ordered In0.25Ga0.5Al0.25As (Pm, monoclinic), +2.4% strain along [010], no Poisson relaxation by PBEsol (remark: doubtful: the gap is so narrow that the bands may be inverted) → hole conductivity effective mass (directional harmonic mean) 0.060 mₑ
InGaPSb (R3m), -1.5% biaxial strain in the (0001) plane, other dimensions held by PBEsol (remark: without LO-TO splitting) → highest-frequency Γ mode without LO–TO splitting 346 1/cm